We ran r2SCAN on V3HfN2 in Amm2 (on the lattice of HfZr3N2) (remark: doubtful) and found that its average nearest-neighbour interatomic distance is 2.148 angstrom and its V-site bond length averaged over the 3 nearest neighbours is 2.240 angstrom.